Relaxed structures from a DFT study of interstitial H near the interface of amorphous SiO2 on β-Ga2O3(010)

They can include metastable forms and reference structures, such as a clean host or a free molecule. Learned potentials proposed many of the starting structures, and made any amorphous part.

A periodic cell (Ga64HO176Si40, charge -1), relaxed in r2SCAN:
281
Lattice="12.2476 0 0 -2.7362 11.2917 0 0 0 24.9266" pbc="T T T"
O 1.226 3.113 0.1
O 8.757 5.138 0.327
O 9.944 2.732 0.418
Ga 6.736 5.109 0.532
Ga 9.787 6.743 0.45
O 7.648 10.515 0.52
Ga 0.226 4.551 0.566
Ga 4.115 0.91 0.681
O 5.243 4.199 0.744
O 6.11 1.361 0.819
O 4.613 7.053 0.783
O 8.412 8.079 0.755
O 3.965 9.633 0.769
O 1.133 6.111 0.867
O 2.209 0.671 0.997
O 0.514 8.792 0.964
Ga 5.562 10.378 0.985
Ga -2.171 11.229 1.007
Ga 2.894 6.418 1.204
O -1.497 6.83 2.015
O -0.725 4.138 2.141
Ga 0.421 7.466 2.214
Ga 2.908 9.557 2.221
O -2.228 9.797 2.185
O -0.009 1.203 2.299
O 3.788 2.131 2.335
O 7.823 3.246 2.334
Ga 4.46 3.84 2.281
O 6.938 5.908 2.268
O 6.33 8.958 2.325
O 1.782 10.965 2.344
Ga 7.092 1.553 2.406
Ga 9.746 3.415 2.388
Ga 5.679 7.225 2.399
O 8.355 0.207 2.488
Ga 1.886 1.779 2.453
O 3.169 5.149 2.495
O 2.447 7.728 2.48
Ga 8.267 9.11 2.479
Ga 0.285 4.317 3.707
O 9.235 4.834 3.709
Ga 9.856 6.585 3.653
Ga -1.068 9.955 3.706
Ga 11.22 0.905 3.779
O 9.957 2.229 3.8
O 1.568 3.007 3.808
Ga 7.243 4.572 3.758
O 0.876 6.072 3.817
O 8.552 7.883 3.821
O 0.112 8.573 3.756
O 3.974 9.665 3.822
O 2.273 0.429 3.879
Ga 4.289 0.687 3.882
O 6.109 1.307 3.92
O 5.422 3.988 3.861
O 4.734 6.957 3.917
Ga 5.801 10.231 3.934
O 7.82 10.448 3.851
Ga 2.88 6.348 4.003
O -0.701 3.911 5.178
O -1.462 6.889 5.17
O -0.049 1.086 5.331
Ga 1.757 1.777 5.343
O 7.745 3.184 5.306
O 6.995 5.698 5.332
Ga 0.381 7.391 5.331
Ga 2.984 9.413 5.345
O -2.046 9.73 5.288
Ga 7.136 1.441 5.434
O 3.755 2.003 5.375
Ga 9.706 3.422 5.355
Ga 4.419 3.756 5.406
O 3.202 5.13 5.433
Ga 5.777 7.055 5.437
O 2.361 7.66 5.371
O 6.372 8.832 5.375
Ga 8.395 9.038 5.399
O 1.728 10.753 5.393
O 8.354 0.068 5.453
O 9.955 2.17 6.815
O 1.47 2.957 6.808
Ga 0.169 4.347 6.802
O 9.142 4.683 6.828
H -1.016 5.456 6.814
Ga 9.963 6.421 6.848
O 8.676 7.821 6.843
O 2.273 0.39 6.888
Ga 4.25 0.63 6.917
Ga 11.206 0.84 6.857
O 6.083 1.189 6.921
Ga 7.221 4.502 6.865
O 1.042 6.033 6.916
O 0.121 8.485 6.906
O 3.969 9.56 6.903
Ga -1.059 9.888 6.853
Ga 5.835 10.105 6.905
O 7.867 10.361 6.879
O 5.388 3.903 6.973
Ga 2.951 6.242 6.994
O 4.794 6.858 6.973
Ga 1.751 1.761 8.252
Ga 9.73 3.302 8.332
Ga 8.373 9.007 8.338
O 8.323 0.021 8.411
O -0.013 0.979 8.386
O 7.728 3.051 8.361
O -0.667 3.811 8.395
O 7.07 5.645 8.419
Ga 0.385 7.248 8.447
O 6.348 8.8 8.389
Ga 2.96 9.354 8.444
O -2.05 9.635 8.397
Ga 7.052 1.339 8.475
O 3.75 1.981 8.453
O 3.193 5.069 8.5
Ga 5.833 6.995 8.52
O 2.392 7.59 8.459
O 1.724 10.723 8.464
Ga 4.467 3.753 8.617
O -1.49 6.768 8.565
O 1.487 2.767 9.827
O 9.313 4.543 9.776
O 8.463 7.758 9.794
Ga 11.262 0.726 9.932
O 10.043 2.044 9.857
Ga 0.3 4.167 9.868
Ga 7.356 4.333 9.896
Ga -1.047 9.678 9.938
Ga 5.814 10.124 9.857
O 7.824 10.329 9.887
O 2.283 0.162 9.994
Ga 4.19 0.653 9.962
O 6.013 1.173 10
O 0.913 5.89 9.959
Ga 2.916 6.296 9.98
Ga 9.691 6.366 9.965
O 4.807 6.892 10.022
O 0.093 8.297 10.035
O 3.951 9.61 9.972
O 5.512 4.075 10.114
Ga 1.781 1.603 11.255
O 7.852 3.093 11.275
Ga 9.731 3.177 11.311
Ga 8.116 8.751 11.31
O 3.627 1.836 11.415
O -0.63 3.782 11.448
O 3.493 5.071 11.378
O 7.224 5.696 11.431
Ga 5.31 5.751 11.39
O 2.432 7.524 11.378
O 9.923 9.54 11.387
O 8.171 0.122 11.483
Ga 6.981 1.54 11.545
O 6.291 9.143 11.516
O 0.067 0.798 11.589
Ga 3.074 9.2 11.571
Ga 0.629 7.131 11.652
O 9.829 6.104 11.769
O 1.616 10.362 11.812
Ga 3.477 3.487 12.151
Si 8.386 6.233 12.527
Si -2.246 10.739 12.478
O 1.67 3.125 12.553
Si 5.553 10.176 12.575
O -0.033 8.454 12.738
Si 0.326 4.096 12.788
O 0.621 5.648 12.784
O 9.828 2.303 12.914
O 8.128 7.776 12.852
O -0.707 11.033 12.88
O 5.922 1.513 12.989
O 4.141 9.578 12.986
Si 0.548 9.916 12.976
O 5.097 6.289 13.15
O 4.639 3.749 13.701
O 9.029 10.427 13.688
O 6.426 10.65 13.828
O 8.439 5.321 13.858
O -0.353 3.435 14.096
Si 5.75 2.524 14.183
Si 10.546 2.552 14.316
Si 4.562 5.379 14.321
O 1.07 9.976 14.512
O 7.11 3.223 14.608
Si 7.789 10.865 14.65
O 3.013 5.498 14.817
O 10.803 1.111 15.044
Si 8.292 4.236 15.032
O 9.627 3.41 15.328
O 5.062 1.81 15.436
O 5.542 5.42 15.58
O 1.302 7.479 15.602
Si 1.261 9.101 15.851
O 7.699 9.903 15.933
Si 2.335 6.302 16.067
O 7.925 4.93 16.44
O 7.085 7.381 16.43
O 2.672 9.533 16.509
O 5.19 9.196 16.557
Si 6.637 5.864 16.679
O 3.598 7.071 16.749
Si 6.758 8.911 16.785
Si 4.625 2.006 16.96
O 0.145 9.481 16.964
O 3.105 1.476 17.054
O 1.631 5.249 17.11
Si 3.823 8.626 17.17
O 4.694 3.566 17.41
O 5.574 1.176 17.976
O 6.088 5.606 18.186
O 0.809 1.886 18.293
O 10.528 2.157 18.371
O 6.973 9.097 18.359
O 8.778 10.978 18.44
Si 2.327 1.39 18.464
O 7.972 2.017 18.515
Si 1.084 5.467 18.645
Si -0.015 9.678 18.564
Si 5.255 4.336 18.738
O -0.53 5.39 18.731
O 3.714 8.617 18.792
Si 11.73 1.227 18.901
O 1.589 6.963 18.953
O -1.169 8.651 19.006
O -0.472 11.165 18.963
Si 6.515 1.741 19.171
Si 9.261 2.683 19.219
O 9.383 4.288 19.336
Si 7.845 9.991 19.345
O 1.336 9.45 19.427
O 3.097 2.331 19.519
O 6.062 3.24 19.619
Si 2.361 8.213 19.603
O 4.073 4.812 19.722
O 1.588 4.437 19.803
Si 10.554 5.277 19.855
O 9.821 6.68 20.106
Si 10.132 8.244 20.232
O 8.732 9.008 20.238
Si 2.974 3.751 20.301
O 6.912 10.851 20.343
O 6.46 0.713 20.403
O 11.67 1.176 20.537
O 9.274 2.127 20.742
O 2.658 7.822 21.124
Si 10.181 0.858 21.188
O -0.996 4.859 21.27
O -1.408 8.642 21.624
Si 5.75 0.383 21.831
O 4.237 0.938 21.806
O 3.208 3.407 21.862
O 3.228 10.105 22.144
Si 2.865 8.581 22.534
O 10.082 0.598 22.728
Si 11.115 4.223 22.736
Si 3.432 2.006 22.757
O -0.244 2.877 22.814
O 1.91 1.438 22.946
O 9.532 3.848 22.927
O 6.543 1.217 22.957
O 4.095 7.743 23.23
Si -1.878 8.737 23.155
O 8.824 9.323 23.333
O 1.524 8.442 23.424
Si 0.767 2.112 23.83
O 10.326 7.274 23.779
O -0.86 9.72 23.932
O 6.395 6.278 24.041
O -0.823 5.034 24.099
O 4.077 2.209 24.19
Si 5.312 7.438 24.224
O 6.233 8.826 24.279
Si 7.018 1.575 24.416
O 7.5 3.151 24.369
Si 9.01 3.736 24.429
O 1.54 10.794 24.441
O -0.147 0.888 24.489
Ga 10.203 0.963 24.469
Si 0.706 9.45 24.456
Si 7.816 9.119 24.557
O 8.339 0.65 24.762

A periodic cell (Ga64HO176Si40, charge -1), relaxed in r2SCAN:
281
Lattice="12.2476 0 0 -2.7362 11.2917 0 0 0 24.9266" pbc="T T T"
O 1.206 3.099 0.121
O 8.713 5.119 0.321
O 9.911 2.713 0.413
Ga 9.762 6.714 0.433
Ga 6.715 5.125 0.54
O 7.633 10.498 0.517
Ga 0.228 4.56 0.576
Ga 4.097 0.901 0.683
O 1.174 6.122 0.682
O 8.384 8.061 0.74
O 6.095 1.333 0.817
O 5.275 4.142 0.765
O 4.611 7.045 0.79
O 3.956 9.636 0.76
O 2.197 0.67 1.003
O 0.437 8.778 0.965
Ga 5.554 10.37 0.984
Ga -2.177 11.216 0.994
Ga 2.883 6.405 1.195
O -1.551 6.804 2.011
O -0.757 4.109 2.136
Ga 0.405 7.408 2.158
Ga 2.902 9.554 2.214
O -2.253 9.788 2.175
O -0.025 1.185 2.29
Ga 4.47 3.828 2.3
O 6.909 5.91 2.289
O 6.303 8.951 2.33
O 1.762 10.952 2.348
Ga 7.075 1.542 2.398
Ga 1.86 1.79 2.448
O 3.766 2.129 2.351
O 7.805 3.232 2.354
Ga 9.723 3.406 2.375
Ga 5.636 7.219 2.425
O 8.347 0.204 2.488
O 3.217 5.16 2.493
O 2.445 7.743 2.45
Ga 8.239 9.102 2.455
O 0.892 6.016 3.427
Ga 0.235 4.332 3.719
O 9.21 4.819 3.711
Ga 9.799 6.576 3.653
Ga -1.095 9.937 3.691
Ga 11.212 0.901 3.772
O 9.979 2.253 3.814
O 1.503 2.991 3.825
Ga 7.22 4.575 3.77
O 8.528 7.901 3.818
O 0.02 8.496 3.752
O 3.946 9.662 3.829
O 2.256 0.409 3.874
Ga 4.281 0.678 3.884
O 6.098 1.312 3.918
O 5.401 3.994 3.904
O 4.699 6.947 3.949
Ga 5.767 10.23 3.936
O 7.804 10.448 3.851
Ga 2.82 6.332 4.004
O -0.064 1.09 5.328
Ga 1.76 1.73 5.33
O 7.739 3.202 5.341
O -0.738 4.018 5.266
O -1.61 6.812 5.253
Ga 0.283 7.384 5.298
O -2.058 9.711 5.29
O 8.338 0.086 5.445
Ga 7.118 1.454 5.433
O 3.752 1.988 5.372
Ga 9.698 3.429 5.354
Ga 4.375 3.76 5.438
O 7.003 5.717 5.354
O 2.328 7.618 5.404
O 6.331 8.852 5.369
Ga 8.346 9.097 5.372
Ga 2.96 9.369 5.353
O 1.721 10.734 5.396
O 3.119 5.117 5.482
Ga 5.756 7.062 5.457
H 0.585 5.864 5.569
O 9.931 2.182 6.815
O 1.517 2.897 6.797
Ga 0.323 4.33 6.772
O 9.21 4.723 6.821
Ga 9.746 6.507 6.827
O 8.534 7.891 6.844
Ga -1.05 9.86 6.844
O 2.285 0.356 6.89
Ga 4.256 0.614 6.921
Ga 11.191 0.865 6.854
O 6.078 1.198 6.927
Ga 7.218 4.5 6.872
O 0.113 8.433 6.903
O 3.953 9.572 6.904
Ga 5.806 10.128 6.905
O 7.832 10.4 6.871
O 5.383 3.903 6.985
O 4.774 6.861 6.992
Ga 2.922 6.22 7.081
O 1.115 5.768 7.568
Ga 1.775 1.72 8.261
O 7.737 3.085 8.346
Ga 9.747 3.327 8.324
O -0.693 3.921 8.293
Ga 8.328 9.078 8.343
O 8.313 0.042 8.416
O -0.013 0.989 8.37
O 7.084 5.668 8.412
O -1.495 6.639 8.381
O 6.318 8.822 8.407
O -2.063 9.626 8.372
Ga 7.055 1.368 8.473
O 3.765 1.978 8.467
Ga 5.812 7.001 8.537
Ga 0.384 7.247 8.487
O 2.407 7.623 8.519
Ga 2.976 9.371 8.463
O 1.722 10.722 8.483
O 3.339 5.112 8.605
Ga 4.519 3.737 8.664
O 10.081 2.078 9.837
O 1.445 2.792 9.785
Ga 0.287 4.222 9.804
O 9.339 4.567 9.767
O 8.516 7.795 9.767
Ga 11.277 0.743 9.925
Ga 7.396 4.364 9.909
Ga 9.736 6.394 9.892
Ga -1.073 9.703 9.924
Ga 5.809 10.143 9.864
O 7.822 10.356 9.869
O 2.265 0.189 9.97
Ga 4.199 0.653 9.979
O 6.022 1.201 10.002
O -0.043 8.24 10.031
O 3.952 9.643 9.996
Ga 2.932 6.318 10.053
O 4.845 6.936 10.083
O 5.564 4.081 10.162
O 0.913 5.899 10.161
Ga 1.767 1.659 11.229
O 7.897 3.1 11.269
Ga 9.77 3.17 11.319
Ga 8.139 8.754 11.307
O 3.616 1.862 11.394
O -0.621 3.813 11.435
O 3.54 5.107 11.446
O 7.289 5.72 11.424
Ga 5.363 5.768 11.42
O 2.414 7.557 11.428
O 9.914 9.585 11.378
O 8.189 0.14 11.487
Ga 7.001 1.562 11.544
O 6.321 9.165 11.524
O 0.07 0.831 11.586
Ga 3.073 9.224 11.588
O 9.902 6.19 11.704
Ga 0.618 7.087 11.735
O 1.603 10.386 11.792
Ga 3.494 3.502 12.168
O 1.679 3.152 12.528
Si 8.472 6.258 12.496
Si -2.244 10.774 12.478
Si 5.57 10.193 12.58
O -0.045 8.475 12.731
Si 0.323 4.099 12.796
O 9.851 2.265 12.908
O 0.591 5.649 12.92
O 8.174 7.788 12.851
O -0.705 11.054 12.881
O 5.927 1.535 12.978
O 4.154 9.602 12.989
Si 0.542 9.933 12.969
O 5.181 6.281 13.191
O 4.636 3.746 13.726
O 9.035 10.446 13.685
O 8.567 5.32 13.808
O 6.43 10.656 13.842
O -0.332 3.378 14.086
Si 5.774 2.542 14.18
Si 10.558 2.522 14.317
Si 4.584 5.38 14.339
O 7.132 3.281 14.541
O 1.087 9.988 14.498
Si 7.797 10.857 14.661
O 3.03 5.52 14.809
Si 8.337 4.257 14.992
O 10.804 1.097 15.073
O 9.64 3.394 15.316
O 5.135 1.817 15.452
O 5.536 5.396 15.619
O 1.312 7.492 15.589
Si 1.27 9.113 15.841
O 7.712 9.881 15.931
Si 2.339 6.313 16.059
O 7.96 4.955 16.395
O 7.072 7.375 16.435
O 2.676 9.543 16.509
O 5.192 9.206 16.566
Si 6.657 5.851 16.684
O 3.599 7.08 16.753
Si 6.757 8.906 16.789
O 3.126 1.484 17.036
Si 4.653 2.002 16.965
O 0.149 9.488 16.952
O 1.63 5.258 17.098
Si 3.823 8.633 17.175
O 4.72 3.556 17.426
O 5.581 1.159 17.989
O 6.144 5.573 18.201
O 0.815 1.889 18.275
Si 2.336 1.399 18.443
O 10.533 2.166 18.369
O 6.979 9.095 18.361
O 8.78 10.985 18.43
O 7.975 2.009 18.523
Si 1.087 5.471 18.637
Si -0.011 9.685 18.553
O -0.525 5.381 18.74
Si 5.283 4.322 18.754
O 3.712 8.619 18.799
Si 11.737 1.234 18.892
O 1.582 6.971 18.938
O -0.466 11.174 18.943
O -1.165 8.659 18.999
Si 6.522 1.723 19.185
Si 9.265 2.685 19.221
O 9.383 4.29 19.34
Si 7.851 9.997 19.339
O 1.336 9.457 19.422
O 3.102 2.336 19.503
O 6.069 3.218 19.645
Si 2.354 8.213 19.603
O 4.095 4.811 19.725
O 1.605 4.447 19.794
Si 10.554 5.279 19.863
O 9.823 6.686 20.093
Si 10.137 8.249 20.224
O 8.74 9.018 20.233
Si 2.985 3.752 20.294
O 6.917 10.857 20.335
O 6.457 0.687 20.409
O 11.678 1.18 20.53
O 9.283 2.129 20.743
O 2.633 7.808 21.124
Si 10.189 0.861 21.183
O -1.01 4.873 21.29
O -1.411 8.639 21.622
Si 5.728 0.361 21.829
O 4.217 0.923 21.802
O 3.209 3.399 21.854
O 3.197 10.084 22.145
Si 2.83 8.564 22.54
O 10.085 0.595 22.722
Si 3.419 1.999 22.753
O -0.256 2.891 22.828
Si 11.086 4.227 22.753
O 1.892 1.446 22.946
O 9.503 3.841 22.919
O 6.519 1.189 22.958
Si -1.9 8.733 23.148
O 4.057 7.729 23.244
O 8.798 9.31 23.317
O 1.481 8.435 23.42
Si 0.75 2.113 23.838
O 10.307 7.269 23.77
O -0.897 9.726 23.931
O 6.367 6.269 24.035
O -0.895 5.011 24.145
O 4.064 2.195 24.187
Si 5.288 7.433 24.226
O 6.211 8.82 24.263
Si 7.001 1.551 24.411
O 7.48 3.12 24.354
Si 8.98 3.717 24.421
O -0.161 0.88 24.485
Ga 10.188 0.953 24.465
Si 7.794 9.104 24.543
Si 0.667 9.436 24.459
O 1.514 10.772 24.458
O 8.326 0.628 24.752

A periodic cell (Ga64HO176Si40, charge -1), relaxed in r2SCAN:
281
Lattice="12.2476 0 0 -2.7362 11.2917 0 0 0 24.9266" pbc="T T T"
O 9.937 2.725 0.382
O 8.758 5.146 0.385
Ga 6.766 5.133 0.546
Ga 9.802 6.735 0.537
O 7.642 10.51 0.546
O 5.29 4.176 0.702
Ga 0.285 4.503 0.668
Ga 4.234 0.689 0.845
O 6.123 1.348 0.833
O 1.124 6.2 0.813
O 4.623 7.1 0.762
O 8.447 8.093 0.809
O 3.995 9.681 0.814
O 2.243 0.733 0.934
Ga 2.447 2.573 0.93
O 0.478 8.862 0.995
Ga 5.627 10.368 1.018
Ga 2.879 6.467 1.197
Ga 0.567 0.263 1.29
O 1.475 3.74 1.955
O -1.502 6.913 2.1
O 11.742 1.354 2.216
O 3.882 2.212 2.206
O -0.936 4.285 2.179
Ga 0.42 7.481 2.203
Ga 4.621 3.898 2.317
O 6.892 5.897 2.31
Ga 2.972 9.542 2.277
O -2.244 9.956 2.276
Ga 7.096 1.547 2.444
O 7.82 3.242 2.372
Ga 9.741 3.352 2.407
Ga 5.634 7.219 2.429
O 6.346 8.943 2.372
O 1.798 10.927 2.413
O 8.357 0.201 2.532
O 3.47 5.337 2.504
O 2.437 7.76 2.51
Ga 8.307 9.118 2.51
Ga 0.451 4.162 3.525
Ga 9.902 6.554 3.729
Ga 11.108 0.906 3.813
Ga 7.27 4.604 3.818
O 9.195 4.844 3.818
O 0.936 6.002 3.821
O 0.051 8.491 3.81
Ga -1.061 9.949 3.764
Ga 4.209 0.698 3.914
O 6.074 1.31 3.936
O 9.851 2.242 3.909
O 5.466 3.999 3.943
O 8.623 7.894 3.867
O 3.973 9.665 3.879
O 7.791 10.417 3.934
O 2.299 0.374 3.963
Ga 2.9 6.35 4.015
O 4.743 7.031 3.999
Ga 5.794 10.217 3.972
H 1.49 2.994 4.246
O -0.648 4.007 5.148
O -0.083 1.064 5.323
Ga 1.757 1.661 5.277
Ga 9.742 3.483 5.349
O -1.44 6.707 5.327
Ga 0.388 7.299 5.337
O -2.051 9.682 5.345
Ga 7.116 1.459 5.445
O 3.768 1.995 5.382
O 7.727 3.209 5.404
O 7.022 5.729 5.407
O 2.367 7.617 5.438
O 6.352 8.851 5.435
Ga 8.363 9.094 5.403
Ga 2.977 9.386 5.39
O 1.743 10.733 5.426
O 8.325 0.078 5.484
Ga 4.417 3.742 5.451
O 3.174 5.096 5.453
Ga 5.789 7.071 5.497
Ga 0.321 4.2 6.693
O 9.976 2.202 6.815
O 1.537 2.831 6.812
O 9.245 4.72 6.841
Ga 9.785 6.497 6.846
O 2.299 0.329 6.922
Ga 4.26 0.594 6.94
Ga 11.199 0.853 6.865
O 6.075 1.189 6.948
Ga 7.228 4.476 6.885
O 0.908 5.959 6.886
O 8.569 7.869 6.862
O 0.138 8.443 6.917
O 3.963 9.541 6.945
Ga -1.037 9.843 6.873
Ga 5.813 10.125 6.932
O 7.838 10.39 6.924
O 5.377 3.907 7.017
Ga 2.915 6.236 6.987
O 4.774 6.836 7.01
Ga 1.778 1.666 8.273
Ga 9.76 3.325 8.313
O -0.656 3.938 8.254
O 8.312 0.029 8.448
O -0.016 0.961 8.393
O 7.743 3.07 8.356
O 7.108 5.658 8.423
O -1.492 6.617 8.414
Ga 0.354 7.205 8.428
O 2.346 7.552 8.443
O 6.329 8.799 8.434
Ga 8.34 9.061 8.36
O -2.053 9.599 8.406
Ga 7.051 1.356 8.49
O 3.76 1.953 8.49
O 3.138 5.041 8.491
Ga 5.831 6.984 8.533
Ga 2.944 9.319 8.467
O 1.717 10.691 8.508
Ga 4.437 3.741 8.636
O 10.093 2.075 9.829
O 1.448 2.736 9.806
Ga 0.284 4.147 9.794
O 9.338 4.542 9.77
O 8.517 7.775 9.783
Ga 11.266 0.72 9.942
Ga 7.367 4.338 9.893
O 0.888 5.866 9.936
Ga 9.721 6.368 9.914
Ga 5.789 10.112 9.876
O 7.816 10.331 9.912
O 2.269 0.148 10
Ga 4.199 0.635 9.991
O 6.017 1.177 10.019
Ga 2.886 6.268 9.98
O 4.782 6.867 10.021
O -0.061 8.189 10.04
O 3.933 9.582 9.993
Ga -1.077 9.67 9.958
O 5.515 4.085 10.112
Ga 1.762 1.605 11.256
O 7.862 3.08 11.254
Ga 9.738 3.175 11.297
O 2.378 7.522 11.345
Ga 8.12 8.743 11.313
O 3.608 1.829 11.422
O -0.632 3.787 11.404
O 3.476 5.052 11.371
Ga 5.306 5.726 11.38
O 7.237 5.697 11.412
O 9.911 9.549 11.41
O 8.159 0.102 11.502
O 6.288 9.124 11.526
O 0.055 0.8 11.608
Ga 6.986 1.535 11.564
Ga 0.576 7.123 11.647
Ga 3.058 9.177 11.589
O 9.855 6.135 11.726
O 1.605 10.355 11.814
Ga 3.459 3.478 12.166
O 1.651 3.124 12.544
Si 8.413 6.23 12.497
Si -2.255 10.744 12.502
Si 5.547 10.15 12.589
O -0.045 8.461 12.741
Si 0.306 4.097 12.758
O 0.597 5.648 12.774
O 8.137 7.764 12.849
O 9.821 2.285 12.892
O -0.714 11.039 12.896
O 5.911 1.511 12.998
O 4.135 9.545 12.998
Si 0.537 9.918 12.989
O 5.093 6.255 13.141
O 4.605 3.731 13.717
O 9.025 10.418 13.711
O 8.483 5.299 13.814
O 6.418 10.629 13.84
O -0.379 3.437 14.064
Si 5.736 2.52 14.195
Si 10.531 2.542 14.299
Si 4.543 5.367 14.323
O 1.065 9.976 14.522
O 7.093 3.247 14.58
Si 7.779 10.856 14.666
O 2.997 5.509 14.817
O 10.792 1.108 15.035
Si 8.291 4.24 15.008
O 9.609 3.391 15.313
O 5.074 1.807 15.461
O 5.52 5.401 15.582
O 1.293 7.484 15.616
Si 1.252 9.105 15.868
O 7.686 9.906 15.954
Si 2.328 6.307 16.078
O 7.922 4.948 16.407
O 7.045 7.381 16.394
O 2.663 9.537 16.524
O 5.182 9.219 16.597
Si 6.623 5.862 16.666
O 3.596 7.079 16.752
Si 6.748 8.904 16.8
Si 4.626 2.002 16.985
O 0.134 9.484 16.978
O 3.105 1.473 17.08
O 1.629 5.253 17.121
Si 3.813 8.631 17.189
O 4.687 3.563 17.427
O 5.574 1.177 18.005
O 6.088 5.604 18.178
O 0.804 1.859 18.328
O 10.53 2.111 18.42
O 6.996 9.032 18.375
O 8.766 10.936 18.43
Si 2.328 1.382 18.493
O 7.978 1.968 18.584
Si -0.028 9.668 18.582
Si 5.256 4.34 18.748
O -0.539 5.365 18.734
Si 1.073 5.458 18.657
O 3.701 8.608 18.809
Si 11.732 1.171 18.927
O 1.58 6.95 18.979
O -1.186 8.649 19.016
O -0.468 11.157 18.991
Si 6.505 1.739 19.21
Si 9.272 2.631 19.284
O 9.385 4.233 19.376
O 1.324 9.438 19.441
Si 7.837 9.962 19.359
O 3.101 2.322 19.55
O 6.072 3.253 19.627
Si 2.35 8.204 19.625
O 4.074 4.81 19.737
O 1.584 4.424 19.809
Si 10.528 5.275 19.849
O 9.733 6.661 19.971
Si 10.101 8.199 20.22
Si 2.971 3.752 20.316
O 8.737 9.024 20.285
O 6.88 10.82 20.337
O 6.409 0.735 20.456
O 11.677 1.065 20.558
O 9.303 2.084 20.809
O 2.657 7.831 21.146
Si 10.185 0.788 21.23
O -1.027 4.974 21.296
O -1.424 8.446 21.628
Si 5.737 0.393 21.897
O 4.229 0.958 21.922
O 3.191 3.42 21.886
O 3.231 10.114 22.174
O -0.477 2.797 22.621
Si 2.925 8.572 22.555
O 1.797 1.376 22.69
Si 11.056 4.258 22.731
O 10.095 0.486 22.767
Si 3.309 2.001 22.764
O 9.453 3.987 22.922
O 6.511 1.247 23.018
O 4.198 7.755 23.176
Si -1.813 8.662 23.172
O 8.901 9.274 23.375
Si 0.612 2.039 23.533
O 1.648 8.387 23.521
O -0.726 9.673 23.775
O 10.424 7.241 23.892
O 6.443 6.283 24.049
O -0.796 4.913 24.145
Si 5.368 7.449 24.222
O 3.748 2.227 24.314
O 6.291 8.825 24.291
O 7.518 3.152 24.397
Si 9.02 3.768 24.441
O 1.598 10.774 24.436
O -0.129 0.928 24.491
Ga 10.229 0.954 24.51
Si 7.064 1.578 24.454
O 1.24 3.197 24.49
Si 0.75 9.421 24.453
Si 7.873 9.127 24.588
O 8.358 0.64 24.787
